[HSE06] baddeleyite (ZrO₂), tantalum at the zirconium position, charge 0, spin 1/2, about C1 symmetry, nucleus: Zr with 7 O at 2.05 to 2.28 Å, 3.44 Å from the atom with the most spin: net spin on the atom (in its Voronoi cell) = 0.012 electrons, net s spin on the atom (in its PAW sphere) = 0.003 electrons, net d spin on the atom (in its PAW sphere) = 0.009 electrons
[HSE06] indium phosphide (InP), nitrogen at the phosphorus position paired with a missing phosphorus atom, charge 0, spin 1/2, about C1 symmetry, nucleus: In with 4 P at 2.56 to 2.57 Å, 4.27 Å from the atom with the most spin (remark: this charge is never the stable one): net spin on the atom (in its Voronoi cell) = 0.014 electrons, net s spin on the atom (in its PAW sphere) = 0.004 electrons, net p spin on the atom (in its PAW sphere) = 0.007 electrons, net d spin on the atom (in its PAW sphere) = 0.002 electrons
[PBEsol on HSE06 geometries] 4H-SiC (P6₃mc), chlorine at the carbon position paired with a silicon-on-carbon antisite defect, 4H polytype, charge +2, spin 1/2, on the hexagonal site of C and the quasi-cubic site of C, about Cs symmetry, nucleus: Si with 4 C at 1.88 to 1.89 Å and 1 Si at 2.64 Å, 2.64 Å from the atom with the most spin, mean of 2 alike: net spin on the atom (in its Voronoi cell) = 0.039 electrons
[HSE06] zinc-blende Si₀.₅Ge₀.₅, selenium at the silicon position, an ordered alloy, charge +1, spin 1/2, about Td symmetry, nucleus: Si with 4 Ge at 2.40 Å, 5.92 Å from the atom with the most spin, mean of 12 alike: net spin on the atom (in its Voronoi cell) = 0.008 electrons, net s spin on the atom (in its PAW sphere) = 0.001 electrons, net p spin on the atom (in its PAW sphere) = 0.002 electrons
[DD-PBE0 on HSE06 geometries] rutile SnO2 (P42/mnm), Co on Sn's site, charge +1, spin 1, about C2v symmetry, nucleus: Sn with 6 O at 2.04 to 2.13 Å, 3.58 Å from the atom with the most spin, mean of 2 alike (remark: the ground state is unsure): net spin on the atom (in its Voronoi cell) = 0.000 electrons
[r2SCAN on HSE06 geometries] cubic Y₂O₃ (Ia-3), fluorine at the oxygen position paired with fluorine at the oxygen position, charge -1, spin 1/2, about C1 symmetry, nucleus: F with 4 Y at 2.34 to 2.49 Å and 1 F at 2.49 Å, part of the defect, 2.34 Å from the atom with the most spin: net spin on the atom (in its Voronoi cell) = -0.001 electrons
[DD-PBE0 on HSE06 geometries] monoclinic HfO₂ (P2₁/c), tin at the hafnium position paired with titanium at the hafnium position, charge -1, spin 1/2, about C1 symmetry, nucleus: Ti with 7 O at 2.02 to 2.28 Å, part of the defect and with the most spin: net spin on the atom (in its Voronoi cell) = 0.899 electrons
[r2SCAN on HSE06 geometries] β-Si₃N₄, germanium at the silicon position paired with phosphorus at the silicon position, charge 0, spin 1/2, about C1 symmetry, nucleus: Si with 4 N at 1.72 to 1.74 Å, 5.93 Å from the atom with the most spin (remark: this charge is never the stable one): net spin on the atom (in its Voronoi cell) = 0.011 electrons
[r2SCAN on HSE06 geometries] aluminum nitride (AlN), strontium at the aluminum position, charge +2, spin 3/2, about Cs symmetry, nucleus: Sr with 5 N at 2.26 to 2.93 Å, part of the defect, 2.3 Å from the atom with the most spin (remark: the ground state is unsure): net spin on the atom (in its Voronoi cell) = 0.146 electrons
[r2SCAN on HSE06 geometries] gallium arsenide (GaAs), oxygen at the arsenic position paired with silicon at the gallium position, charge +1, spin 1/2, about C1 symmetry, nucleus: Ga with 4 As at 2.45 to 2.47 Å, 4.09 Å from the atom with the most spin (remark: this charge is never the stable one): net spin on the atom (in its Voronoi cell) = 0.021 electrons
[PBEsol on HSE06 geometries] hexagonal La₂O₃, nickel at the lanthanum position, charge -1, spin 1, about C3v symmetry, nucleus: La with 7 O at 2.35 to 2.82 Å, 5.38 Å from the atom with the most spin: net spin on the atom (in its Voronoi cell) = 0.003 electrons
[DD-PBE0 on HSE06 geometries] α-quartz SiO₂ (P3₂21), tin at the silicon position paired with tin at the silicon position, charge -1, spin 1/2, about C1 symmetry, nucleus: Sn with 4 O at 1.94 to 2.03 Å, part of the defect, 2.03 Å from the atom with the most spin (remark: a lower, rearranged state exists): net spin on the atom (in its Voronoi cell) = 0.243 electrons